{"formula": "Rb3Br2Cl", "sg": "Cmcm", "xc": "r2SCAN", "remark": "without LO-TO splitting", "highest Γ-point phonon frequency [cm^-1]": 119}